Calculated properties

orthorhombic Ba2InSbSe5 in Cmc2_1, orthorhombic | r2SCAN+rVV10 | effective mass of electrons 0.25 m_0
tetragonal CsBrF2 in P4/mmm, tetragonal | r2SCAN+rVV10 | calculated density 4.07 g cm⁻³ | decomposition energy ΔEd (compound minus competing phases) -1 meV per atom | cohesive energy per atom 2.91 eV per atom
hexagonal CaTlIn in P6_3mc, hexagonal | r2SCAN, from the optical spectrum | intraband plasma frequency 2.25 eV
orthorhombic Tl2W2O7 in Amm2, orthorhombic | r2SCAN+rVV10 | calculated density 9.07 g cm⁻³ | decomposition energy ΔEd (compound minus competing phases) 116 meV per atom | cohesive energy per atom 5.67 eV per atom
orthorhombic Ca2ZnBiAs in Cmc2_1, orthorhombic | HSE06 with spin-orbit coupling | Eg (HSE06+SOC) 0.41 eV | HSE06 spin splitting at the valence band maximum 34 meV | αR (VBM, HSE06) 1.10 eV Å | HSE06 spin-splitting energy ΔE at the CBM 35 meV | CBM Rashba splitting coefficient calculated with HSE06 1.07 eV Å | fraction of the CBM spin texture along a single axis (HSE06) 82 %
monoclinic Li2WO4·H2O in P2_1, monoclinic | r²SCAN | clamped-ion dielectric permittivity ε(∞) 2.49 | lowest optical phonon frequency at Γ 61 cm⁻¹ | top of the phonon spectrum at Γ with the LO–TO correction applied 3734 cm⁻¹
Tl2SnF6 in P-3m1 | r2SCAN+rVV10 | maximum zone-center phonon frequency without the nonanalytic correction 558 cm⁻¹ | position of the strongest Raman peak between 120 and 400 cm⁻¹ 214 cm⁻¹ | Raman efficiency of the most intense line between 120 and 400 cm⁻¹ 24.6 10⁻⁹ per cm and steradian | total Raman scattering efficiency in the 120–400 cm⁻¹ range (excluding LO modes) 27.0 10⁻⁹ per cm and steradian | area of the most intense Raman band in the 120–400 cm⁻¹ range as a percentage of the full-spectrum area 12 %
ZnTe | HSE | calculated bandgap energy 2.32 eV; vs measured: band gap = 2.2 eV (cubic, 298 K)